Within r2SCAN molecular dynamics, one impact of a neutral 75 eV Ar atom on Si(100)-2×1 fully covered by F-Si-Si-F dimers (normal incidence, aimed 0.1 Å from the middle of the widest gap between the top atoms, path passing 1.89 Å from Si 1.2 Å below the top and 0.15 Å from Si 2.5 Å below the top, slab at 0 K) (remark: the slab is thin for this impact; one trajectory, not a mean) is found to have a kinetic energy of the remaining atoms at the end of the simulation (538 fs) of 3.10 eV, a final potential energy gain after 538 fs of 14.34 eV and a cumulative energy removed by heat-bath damping at the end of the run (t = 538 fs) of 12.09 eV.

Within r2SCAN molecular dynamics, one impact of a neutral 25 eV Br atom on rearranged a-Si3N4 + F + NH system (incident along the surface normal, on a trajectory passing 1.77 Å from the H atom 0.7 Å above the top and 1.30 Å from the N atom at the top, substrate at 0 K) (remark: one trajectory, not a mean; a learned potential made the glass) is found to have a kinetic energy of the remaining atoms at the end of the simulation (500 fs) of 5.23 eV, a final potential energy gain after 500 fs of 4.84 eV and a cumulative energy removed by heat-bath damping at the end of the run (t = 500 fs) of 15.28 eV.

One impact of a neutral 25 eV Cl atom on clean amorphous InGaZnO4 surface (impacting along the normal, with in-plane distances of 0.86 Å from O (2.0 Å below the surface top) and 1.02 Å from Zn (2.0 Å below the surface top), at 0 K) was studied in r2SCAN molecular dynamics (remark: one trajectory, not a mean; a learned potential made the glass), where its kinetic energy of the remaining atoms at the end of the simulation (270 fs) equals 8.61 eV, its final potential energy gain after 270 fs equals 12.36 eV and its cumulative energy removed by heat-bath damping at the end of the run (t = 270 fs) equals 3.57 eV.

Within r2SCAN molecular dynamics, one impact of a neutral 25 eV Ar atom on bare Cu(111) (incident along the normal, aimed at a point 0.1 Å from the highest Cu atom, on a line that passes 0.10 Å from Cu at the top and 1.36 Å from Cu 2.1 Å below the top, slab at 0 K) (remark: one trajectory, not a mean) is found to have a kinetic energy of the remaining atoms at the end of the simulation (538 fs) of 3.10 eV, a final potential energy gain after 538 fs of 5.75 eV and a cumulative energy removed by heat-bath damping at the end of the run (t = 538 fs) of 13.07 eV.

One impact of a neutral 50 eV Ar atom on α-quartz SiO2(0001) with 9.7 geminal silanols per nm², F-substituted at 9.7 OH sites per nm² (incident along the surface normal, on a trajectory passing 1.19 Å from the F atom 1.3 Å above the top and 1.39 Å from the Si atom at the top, substrate at 0 K) was studied in r2SCAN molecular dynamics (remark: one trajectory, not a mean), where its kinetic energy of the remaining atoms at the end of the simulation (459 fs) equals 9.03 eV, its final potential energy gain after 459 fs equals 13.89 eV and its cumulative energy removed by heat-bath damping at the end of the run (t = 459 fs) equals 25.65 eV.

One impact of a neutral 25 eV Xe atom on clean Mo(110) (normal impact on a slab at 0 K, aimed 0.1 Å away from the topmost Mo, with a top Mo atom 0.10 Å off the incident axis and another Mo, 2.1 Å deep, 1.47 Å off it) was studied in r2SCAN molecular dynamics (remark: the total energy wasn't well conserved; one trajectory, not a mean), where its kinetic energy of the remaining atoms at the end of the simulation (565 fs) equals 3.80 eV, its final potential energy gain after 565 fs equals 5.54 eV and its cumulative energy removed by heat-bath damping at the end of the run (t = 565 fs) equals 10.41 eV.